DFT results

lanthanum zirconium silicide LaZrSi [P4/nmm] by TM => density of states within about 0.2 eV of the Fermi level 1.284 states/eV per atom
barium iridium arsenide BaIrAs2 [Cmcm], (001) facet, 11.3 Å thin film by HSE06 hybrid DFT => density of states within about 0.2 eV of the Fermi level 0.367 states/eV per atom
Fe5Co4Ni [P4/m], (101) surface, 10.3 Å film by HSEsol => density of states within about 0.2 eV of the Fermi level 0.214 states/eV per atom, spin polarisation near the Fermi level 12.15 %, largest spin moment on one atom 3.386 μB
ruthenium bismuth oxide Ru2BiO6 [P-31m], (11-20) facet, 10.4 Å thin film by BLYP => density of states within about 0.2 eV of the Fermi level 0.793 states/eV per atom
MoPt2Si2Ge, (010) film, thickness ≈ 9 Å, indices referred to the ordered cell, Ni substituted for the outermost Si by GGA-PBEsol => density of states within about 0.2 eV of the Fermi level 1.035 states/eV per atom
NiAs-type niobium monosulfide, (10-10) facet, 14.1 Å thin film by HSE06 hybrid DFT => density of states within about 0.2 eV of the Fermi level 0.487 states/eV per atom
Ag3Cu [R-3m], (11-20) surface, 7.0 Å film by r²SCAN+D3(BJ)-ATM => density of states within about 0.2 eV of the Fermi level 0.255 states/eV per atom
TiAl2 intermetallic [Pmmn], (010) facet, 9.4 Å thin film by BLYP => density of states within about 0.2 eV of the Fermi level 0.846 states/eV per atom
PdAu2Cu2Zn2 intermetallic, (001) film, thickness ≈ 12 Å, indices referred to the ordered cell, Ag substituted for the outermost Au by r2SCAN meta-GGA (remark: doubtful) => density of states within about 0.2 eV of the Fermi level 0.274 states/eV per atom
vanadium hafnium tantalum carbide VHfTaC3 [I4mm], (100) facet, 4.7 Å thin film by r²SCAN+rVV10 => density of states within about 0.2 eV of the Fermi level 0.482 states/eV per atom
Ta3V3Rh2 intermetallic [R32], (10-10) facet, 8.0 Å thin film by r²SCAN+SOC => density of states within about 0.2 eV of the Fermi level 1.121 states/eV per atom
strontium bismuth arsenide SrBiAs [Cmcm] by HSE12 (remark: doubtful) => density of states within about 0.2 eV of the Fermi level 0.279 states/eV per atom